Q: What does r2SCAN+rVV10 give for a 180° domain wall on the (010) plane of Pca2_1 ZrO2 (same tetragonal pattern in both domains, half-unit-cell polar-layer offset, 0% strain along a and +3% along b, both perpendicular to the polarization)?
A: The ⟨d(Zr)⟩ in the domain interior is 2.175 Å, the mean bond distance around Zr atoms at the domain wall is 2.209 Å and the mean bond length about Zr atoms at the energy maximum along the wall-migration path is 2.254 Å.

Task: estimate the ωB97M-V//ωB97X-D3(BJ) result for gaseous Pt(CO)2(PF3) (name: dicarbonyl(trifluorophosphine)platinum) (remark: not checked against measurements).
Answer: first vertical ionization energy 9.27 eV, ionization energy (adiabatic) 8.32 eV, EA_v 1.07 eV, adiabatic electron affinity 1.33 eV and vertical detachment energy (VDE) of the anion 1.54 eV

Task: estimate the transition-state theory on r2SCAN+rVV10 result for bis(tert-butylimido)bis(dimethylamido)molybdenum adsorbed on a full inhibitor layer of (dimethylamino)trimethylsilane (bound by SiMe3(NMe2) → SiC5H14N* + ½ H2; 2.0 per nm²) on clean Mo(110) surface (simulation cell cross-section 1.54 nm²) (remark: not checked against measurements; the inhibitors move aside, over an unknown barrier; with estimated vibrations).
Answer: activation energy for molecular desorption from the Arrhenius equation at 250 °C 1.18 eV, log10 of the attempt frequency for molecular desorption in s⁻¹ at 250 °C 19.7, log10 of the rate coefficient for molecular desorption in s⁻¹ at 150 °C 5.6, log10 of the rate coefficient for molecular desorption in s⁻¹ at 250 °C 8.3 and log10 of the rate coefficient for molecular desorption in s⁻¹ at 350 °C 10.1

Task: estimate the LAK on r2SCAN geometries result for an In atom (bonded to 5 O and 1 H; to 5 O without the defect; 2.16 Å from the defect) at interstitial H (charge -1; as H on metal; nearest metals Zn at 1.7 Å, Zn at 1.8 Å, In at 2.2 Å, Zn at 2.5 Å and In at 3.2 Å) in amorphous InGaZnO4 (remark: such values missed their lab check, which had only other elements; a learned potential made the glass; usually not the lowest form at this charge).
Answer: ¹¹⁵In nuclear quadrupole coupling constant (C_Q) 225 MHz

Q: What does ωB97M-V//ωB97X-D3(BJ) give for the gas-phase dissociative ionization e⁻ + CuCl(NCMe) → CuCl + MeCN⁺ + 2 e⁻ (NCMe: acetonitrile) (remark: not checked against measurements; unsure, as CCSD(T) disagrees)?
A: The thermochemical threshold at 0 K is 13.55 eV.

Task: estimate the r2SCAN+rVV10 result for tetragonal ZrO2 in P42/nmc with La at 12.5% and Ti at 6.25% of the cation sites and O vacancies at 3.12% of the O sites for charge neutrality (zero pressure, one Zr26La4Ti2O62 SQS) (remark: the tetragonal cell is distorted, and is tetragonal only on average).
Answer: Bader charge of La (average) 2.15 e, Bader charge of Zr (average) 2.69 e, Bader charge of Ti (average) 2.32 e and Bader charge of O (average) -1.34 e

Task: estimate the B2GP-PLYP-D3(BJ)//ωB97X-D3(BJ) result for the gas-phase dissociative electron attachment e⁻ + SiMe3F → SiMe2F + CH3⁻ (remark: not checked against measurements).
Answer: thermochemical threshold at 0 K 4.00 eV

Q: What does r2SCAN on r2SCAN+rVV10 geometries give for the reaction Si-CH3 + H2 → Si-H + CH4 of one molecule with one Si-CH3 bond in carbon-doped oxide (SiCOH) with two CH3 for every three Si (amorphous Si27C18O45H54 model) (one bond selected for low E_TS, r = 1.84 Å, θ(Si–C–X) = 110°/111°/112°, nearest neighbors of attacked Si: 3 O and 1 C, of leaving C: 3 H and 1 Si) (remark: barely checked against measurements; the glass is a bond-switching model; other bonds change too; probably about 0.2 eV too low, to judge by coupled cluster on molecules)?
A: The E_TS (vs. free gas + empty glass) is 2.97 eV and the barrier to reaction from the molecule's energetically most favourable state beside the bond is 3.00 eV.

Task: estimate the r2SCAN + Landauer transport result for the bcc Mo(110) / 4 atomic planes of bcc Ta(110) / bcc W(110) junction (stack given from the bottom up, maximum strain 2.7%, parallel close-packed rows) (remark: this method missed its lab check on sharp joins of pure metals; an idealized interface).
Answer: Sharvin-corrected specific resistance 1.38 fΩ m², mean electron reflectivity seen from the lower Mo 63.6 %, mean electron reflection probability for incidence from the upper W 49.0 % and Landauer conductance per unit area 0.4071 ×10¹⁵ S/m²

Q: What does LAK on r2SCAN geometries give for a Zn atom (bonded to 4 O at 1.97 to 2.09 Å) in a-InZnO (In:Zn = 1:3) (defect-free, melt-quenched sample 4) (remark: such values missed their lab check; a learned potential made the glass)?
A: The ⁶⁷Zn quadrupole coupling constant (C_Q) is 21.4 MHz.

Task: estimate the r2SCAN on r2SCAN+rVV10 geometries result for a surface Zn atom (bonded to 3 O, and to N of the adsorbate; 1.6 Å below the adsorbate-free surface's top heavy atom) beside intact adsorbed aniline on hydroxylated wurtzite ZnO(0001), with 5.6 bridging OH per nm² (coverage 0.92 per nm²) (remark: the slab has an unscreened polarization field; a bond of the surface opens).
Answer: Zn Bader charge (ground state) 1.25 e and Bader atomic charge q(Zn) in the core-hole final state, hole charge counted 1.84 e

Task: estimate the r²SCAN result for an In atom (bonded to 5 O; to 6 O without the defect; 3.99 Å from the defect) at an O vacancy holding one H (charge +1; as H on metal; the missing O was bonded to 1 In and 2 Ga; nearest metals Ga at 1.7 Å, In at 2.2 Å, Ga at 2.4 Å, Ga at 2.7 Å and Ga at 3.5 Å) in a-InGaO (In:Ga = 3:1) (remark: not checked against measurements; a learned potential made the glass; without the cell's charged background, about 0.2 eV higher per unit of positive charge; with the core hole its sign may differ).
Answer: initial-state In 1s core-level shift (CLS) from the mean In binding energy in the defect-free film -0.04 eV and In 1s binding energy shift in the initial-state approximation, relative to the same atom without the defect 0.20 eV

Q: What does scalar-relativistic r2SCAN give for an isolated neutral F–Hf atom pair (lowest electronic state found, positive when Hf carries the partial positive charge)?
A: The dipole moment at R = 0.5 Å is 1.37 D, the dipole moment at R = 0.6 Å is 1.08 D, the dipole moment at R = 0.7 Å is 0.37 D, the dipole moment at R = 0.8 Å is -4.38 D, the dipole moment at R = 0.9 Å is -3.89 D and the dipole moment at R = 1 Å is -3.98 D.

Task: estimate the ωB97M-V//ωB97X-D3(BJ) result for the gas-phase dissociative ionization e⁻ + HfCp(NH2) → Hf(NH2) + Cp⁺ + 2 e⁻ (remark: not checked against measurements; spin-contaminated).
Answer: thermochemical threshold at 0 K 12.64 eV

Q: What does r2SCAN+rVV10 give for the reaction SiH2* → Si* + H2(g) (elimination from an adsorbed fragment; the group's H leaves with one of its own H atoms) bridging the two atoms of one dimer (Ge and Ge) on otherwise H-covered Ge(001)-2×1 (2.56 nm² cell) (remark: the saddle covers only part of the step)?
A: The TS distance between the two H atoms that become bonded is 0.90 Å, the TS bond length of the shorter of the two Si–H bonds that are cleaved is 1.70 Å, the TS bond length of the longer of the two Si–H bonds that are cleaved is 1.75 Å and the minimum possible magnitude of the imaginary frequency at the saddle point is 110 cm-1.

Q: What does ωB97M-V//ωB97X-D3(BJ) give for the gas-phase dissociation GeCl2(NEtMe)⁻ → GeCl(NEtMe) + Cl⁻ (remark: not checked against measurements)?
A: The D(0 K) is 1.44 eV.

Task: estimate the transition-state theory on rev-vdW-DF2//r2SCAN+rVV10 result for the reaction RuO4 → RuO4* (between the inhibitors) at a full inhibitor layer of 1-hexyne (bound by BuCCH → C6H9* + ½ H2; 6.1 per nm²) on bare Cu(111) (1.48 nm² cell, gas at 10 Pa) (remark: not checked against measurements; each molecule is taken to wait as the bound ion; from a constrained structure, not a true saddle; the adsorbed precursor is ionized, so this holds only at about one per cell; the inhibitors move aside, over an unknown barrier; the top may be a constrained point on the way into the layer; with estimated vibrations).
Answer: log10 of the net turnover frequency in s⁻¹ at 150 °C, neglecting competing reactions -7.1, log10 of the net turnover frequency in s⁻¹ at 250 °C, neglecting competing reactions -5.6 and log10 of the net turnover frequency in s⁻¹ at 350 °C, neglecting competing reactions -4.9

Task: estimate the HSE06 on r2SCAN+rVV10 geometries result for Ti-doped layered hexagonal ZnO with charge-compensating cation vacancies (Ti on 2.08%, vacancies on 2.08% of cation sites), layers held flat (zero pressure, one Zn46TiO48 SQS) (remark: this method missed its lab check).
Answer: calculated E_g (counting any defect levels) 2.6 eV

Task: estimate the HISS + one-dimensional multiphonon theory with HSE06 coupling result for chromium replacing silicon in β-silicon nitride (total magnetic moment 1 μB for q = +1 and 2 μB for q = 0) (remark: such values missed their lab check badly, and real capture can be far faster).
Answer: direct multiphonon-emission cross section for valence-band hole capture at 300 K, q = 0 2.6e-17 cm²

Q: What does GGA-PBEsol give for the band of the Si-O stretch of O bonded to C and Si (mixed with the motion of the slab's own bonds; O-C stretch of CH3 bonded to O; 8 modes per cell) on α-cristobalite SiO2(101) surface with 4.9 OCH3/nm² (supercell cross-section 1.6 nm²) (remark: not checked against measurements; less sure, as it couples to atoms that were held)?
A: The integrated IR absorption intensity per cell, polarised along the surface normal is 190 km/mol.

Task: estimate the PBEsol ΔSCF on r2SCAN geometries result for the carbon–carbon complex (C_{O}–C_{Al}) in α-aluminum oxide in No. 167 (charge -3, atom: Al with 6 O at 1.83 to 2.29 Å and 1 C at 2.06 Å, 2.1 Å from the defect) (remark: such values missed their lab check, which had only other elements).
Answer: Al 2p binding energy shift with respect to the pristine bulk -0.96 eV

Task: estimate the transition-state theory on CCSD(T)//PBE0-D3(BJ) result for the gas-phase reaction MgCp2 + HF → MgCpF + CpH (remark: not checked against measurements; the reactants first form a complex; the barrier from the reactants' complex may be much higher).
Answer: log10 of the rate per molecule in s⁻¹ at a co-reactant partial pressure of 100 Pa and 200 °C 5.0, log10 of the rate per molecule in s⁻¹ at a co-reactant partial pressure of 100 Pa and 300 °C 4.7 and log10 of the rate per molecule in s⁻¹ at a co-reactant partial pressure of 100 Pa and 400 °C 4.5

Q: What does BEEF-vdW + harmonic transition-state theory on rescaled rev-vdW-DF2 geometries and vibrations give for N migration toward the interior of iridium at its stepped (211) surface (1.4 N/nm², most stable site at depth ≤ 2.15 Å → most stable site at 2.15–4.3 Å depth)?
A: The log10 k (k in s⁻¹) at 200 °C is -15.6, the log10 k (k in s⁻¹) at 300 °C is -10.6 and the log10 k (k in s⁻¹) at 400 °C is -7.1.

Task: estimate the r2SCAN+rVV10//rev-vdW-DF2 result for the reaction SiCl* → Cl* + Si* on Si-terminated tetragonal MoSi2(112) precovered with 4.8 Si per nm² (cell cross-section 1.24 nm^2) (remark: the same calculation in rev-vdW-DF2 missed its lab check on clean surfaces' barriers; an adsorbed state may be short-lived; the barrier may be far too high, as the path may not begin at the reactant's lowest pose; the surface itself rearranges; a lower path, on which other bonds change too, may exist).
Answer: reverse activation energy relative to the separately adsorbed products 1.21 eV

Task: estimate the HSE06 result for an O vacancy with added NH near the interface of Si4O5N2 on Si(001) (0.3 Å into the amorphous Si4O5N2 from interface 1) (remark: one site in one model; the passivant doesn't stay bonded at the defect; this method missed its lab check).
Answer: isotropic HFCC (29Si) of the atom with the largest spin population, charge state -1 -250.4 MHz

Task: estimate the HSE06 result for tungsten replacing cadmium in wurtzite cadmium sulphide in No. 186 (Δμ_i = 0 for all elements, relative to the elemental phases) (remark: a hybrid suits this metal reservoir poorly; not checked against measurements).
Answer: midgap formation energy 2.39 eV, equilibrium charge state for a mid-gap Fermi level 2 e, ΔE_f(q = +3) with the Fermi energy at the VBM -0.04 eV, ΔE_f(q = +2) with the Fermi energy at the VBM 0.16 eV and ΔE_f(q = +1) with the Fermi energy at the VBM 1.94 eV

Q: What does rev-vdW-DF2 on r2SCAN+rVV10 geometries give for single Pd atom on freestanding pristine monolayer 1T-PtSe2 (remark: the same calculation in r2SCAN+rVV10 missed its lab check)?
A: The binding energy at the global-minimum site with respect to the free atom, positive if bound is 2.43 eV.

Q: What does harmonic transition-state theory on r2SCAN+rVV10//rev-vdW-DF2 give for the TiNBr(a) → TiBr(a) + N(a) step on the TiN(100) slab with a terminating layer of N and Ti atoms (remark: the same calculation in rev-vdW-DF2 missed its lab check on barriers; the saddle has no imaginary mode on a rigid slab)?
A: The 200 °C forward rate constant, log10(k/s⁻¹) is -22.9, the 300 °C forward rate constant, log10(k/s⁻¹) is -16.8, the 400 °C forward rate constant, log10(k/s⁻¹) is -12.5 and the log10 of the reverse rate constant in s⁻¹ at 300 °C, per site at unit coverages is 10.6.

Q: What does HSE06 give for N-substituted o-Hf0.5Zr0.5O2 (Pca2₁, polar) with N on 3.12% of anion sites and compensating vacancies on 1.56% of O sites (fully relaxed (zero stress), one Hf16Zr16O61N2 SQS realization, single ferroelectric domain, Voigt axes 1 ∥ long lattice vector and 3 ∥ P counted from fluorite) (remark: not checked against measurements)?
A: The piezoelectric strain constant d33 is -0.9 pm/V, the piezoelectric strain constant d31 is -3.2 pm/V, the piezoelectric strain constant d32 is -1.9 pm/V, the piezoelectric strain constant d15 is -2.8 pm/V, the piezoelectric strain constant d24 is 6.5 pm/V and the piezoelectric strain coefficient d33,f of a laterally clamped film, along c is -2.41 pm/V.

Q: What does RPBE//rev-vdW-DF2 give for the elementary step CHCHCO* + * → CCHCO* + H* on Ru(0001) (remark: not checked against measurements)?
A: The reaction energy for separately adsorbed reactants and products is -0.16 eV.

Q: What does RPBE give for diffusion of rhodium-site tungsten via rhodium vacancies in face-centered cubic rhodium metal (path: the lowest for long-range travel) (remark: a rival form or path lies close; the same calculation in PBEsol missed its lab check)?
A: The lowest principal component of the activation elastic dipole tensor, transition state minus the orientation average of the ground state (positive if the crystal expands) is -1.7 eV, the middle eigenvalue of ΔP = P_saddle − ⟨P_ground state⟩, with ⟨ ⟩ the average over orientations (positive for lattice expansion) is 0.7 eV and the ΔP_max, largest principal elastic dipole of the transition state after subtracting the orientation-averaged ground-state dipole (positive for dilatation of the crystal) is 10.5 eV.

Q: What does r²SCAN give for nitrogen interstitial at the 30° Shockley partial in silicon in No. 227 (Burgers vector 1/6⟨112⟩, line along ⟨110⟩, glide plane (111), core structure: glide set, with its core atoms paired along the line, one defect per 15.4 Å of line) (remark: this method missed its lab check)?
A: The binding energy to the dislocation in charge state 0 (positive = attractive) is 1.23 eV, the binding energy to the dislocation in charge state +1 (positive = attractive) is 1.27 eV and the binding energy to the dislocation in charge state -1 (positive = attractive) is 1.32 eV.